At the LDA level, a (101)-oriented Rb$_{2}$ZrCl$_{4}$Br$_{2}$ surface (space group I4/m, tetragonal) (17.9 Å slab) shows an ionization potential of 6.80 eV. According to r²SCAN, a (100)-oriented TiMo$_{6}$ surface (space group Fmmm, orthorhombic) (7.8 Å slab) has a density of states within about 0.2 eV of the Fermi energy of 0.927 states/eV per atom. According to LDA, a S dopant on an As site (S$_{As}$) in InGa$_{3}$P$_{2}$As$_{2}$ (space group Amm2, orthorhombic) (1 out of 8) (remark: doubtful: it includes the strain energy of another functional's geometry) has an energy of substitution of -0.10 eV. According to LDA, a neutral Ga vacancy (next to 1 As and 3 P) in Ga5NP2As2 (space group Imm2) (30-atom cell, from the pure elements) (remark: doubtful: it includes the strain energy of another functional's geometry) has an E$_{f}$ of 3.24 eV. According to optB86b-vdW+SOC, Np$_{2}$Se$_{5}$ (space group P4$_{2}$/nmc, tetragonal) (remark: doubtful: the k-mesh, or the interpolation on it, may be too coarse) has a highest spin moment of any atom of 2.969 Bohr magnetons. At the HISS level, a Sn dopant on a Pb site (Sn$_{Pb}$) in NiPbF$_{6}$ (space group R$\bar{3}$, rhombohedral) (1 out of 4) shows a theoretical largest energy gap near the Fermi level of 4.900 eV, a theoretical electronic gap between occupied and empty levels of 4.900 eV, a total spin magnetic moment of the cell of 8 Bohr magnetons and a highest spin moment of any atom of 1.823 Bohr magnetons. At the r²SCAN level, a (111) slab of IrRh$_{3}$ (thickness t ≈ 11 Å) shows a WF of 5.25 eV. At the MACE-MPA-0 (machine-learned potential) level, TaMo$_{2}$Si$_{6}$ (space group C2/m, monoclinic) shows a lowest zone-center optical phonon frequency (negative if imaginary) of 148.5 cm-1. According to LDA, Pt$_{2}$Zn$_{3}$Sn$_{2}$ (space group P6$_{3}$/mmc, hexagonal) has a density of states within about 0.4 eV of the Fermi energy of 0.277 states/eV per atom. According to r2SCAN+rVV10, a Ni dopant on a Pt site (Ni$_{Pt}$) (site 1 of 4) in V$_{2}$Pt$_{9}$Ag (space group P4/mmm, tetragonal) (1 out of 18) (remark: doubtful) has a total spin magnetic moment of the cell of 5.419 Bohr magnetons. According to PBEsol, Tl2HgBr4 (space group C2/m) has a m$_{h}$* (harmonic average over directions) of 0.725 m₀, a G$_{H}$ of 5.75 GPa, an aggregate Young's modulus Y (VRH) of 15.17 GPa, a Poisson's ratio (Voigt–Reuss–Hill average) of 0.318 and a polycrystalline longitudinal sound velocity of 1.796 km s⁻¹. According to vdW-DF-cx, a Pb dopant on an Ag site (Pb$_{Ag}$) in RbAgZnSe$_{2}$ (space group C2/m, monoclinic) (1 out of 6) has a total spin magnetic moment of the cell of 0.999 Bohr magnetons and a highest spin moment of any atom of 0.400 Bohr magnetons. According to BEEF-vdW, Pb substituting for Mg (site 1 of 5) in Mg12In3Bi (space group P4/mmm) (1 in 24) has a density of states within about 0.4 eV of the Fermi energy of 0.391 states/eV per atom. At the PBEsol level, an In dopant on a Ta site (In$_{Ta}$) in D022 TaAl$_{3}$ (space group I4/mmm, tetragonal) (1 out of 9) shows a density of states within about 0.4 eV of the Fermi energy of 0.273 states/eV per atom. According to HSE06, MgPdAu$_{6}$ (space group Fmmm, orthorhombic) has a density of states within about 0.2 eV of the Fermi energy of 0.249 states/eV per atom. At the v2-sregTM level, a Zr dopant on a W site (Zr$_{W}$) (11-fold site) in WAl$_{3}$ (space group C2/m, monoclinic) (25% Zr doping) shows a density of states within about 0.4 eV of the Fermi energy of 0.344 states/eV per atom.